- ZrRuIrAl (F-43m), (110) surface, 8.8 Å film: HSEsol (remark: doubtful: it includes the strain energy of another functional's geometry) surface energy γ 2.82 J m⁻²
- rhombohedral C3 N1 Ta6 (#146), B incorporated on the C sublattice (site 3 of 3), 1 in 12: MACE-MPA-0 (machine-learned potential) substitution energy E_sub 0.26 eV
- Zr2CoSi (Pmc21), (010) surface, 15.9 Å film: SevenNet-l3i5 (machine-learned potential) surface energy γ 1.81 J m⁻²
- tetragonal Cu2 In1 Rh1 (#123), Hg incorporated on the In sublattice, 1 in 8: r2SCAN+SOC (remark: doubtful: it includes the strain energy of another functional's geometry) substitution energy E_sub 0.72 eV
- tetragonal Te1 V2 (#129): mBEEF density of electronic states g(E) within roughly 0.4 eV on either side of the Fermi level 0.801 states/eV per atom
- LaSc2BiO6 (Pmm2), neutral O vacancy (next to 2 Bi and 2 Sc), 30-atom cell: HSE06 average nearest-neighbor outward relaxation at the defect site -0.057 Å, maximum host-atom displacement Δr_max 0.517 Å
- RbLuPo2 (R-3m): PBEsol (remark: doubtful: it relaxed to a cell whose proportions differ from the given one's by over 8%) incompressibility 27 GPa
- monoclinic CuSbS2 (copper antimony disulphide) (#15), (001) face, 5.3 Å film: HSE06 (remark: doubtful: it includes the strain energy of another functional's geometry) surface energy γ 0.07 J m⁻²
- monoclinic La3 P2 S4 Y3 (#8): r2SCAN density 5.042 g cm⁻³, average nearest-neighbour interatomic distance 2.816 Å, lattice parameter a 7.071 Å, lattice parameter b 12.22 Å, lattice constant c 7.053 Å, ∠(a, c) of the conventional cell 109.3 degrees
- Heusler ZrAu2In (Fm-3m), Zn substituting for Au, 1 in 16: PET-OMAD-S (machine-learned potential) substitution energy E_sub 0.78 eV
- cubic Ni2 Sc1 Zr1 (#225), neutral Sc monovacancy, 32-atom cell: r2SCAN density of electronic states g(E) within roughly 0.4 eV on either side of the Fermi level 0.758 states/eV per atom
- tetragonal Hf1 Pt1 Ru1 Si2 (#119), (100) face, 5.9 Å film: WC density of electronic states g(E) within roughly 0.2 eV on either side of the Fermi level 0.719 states/eV per atom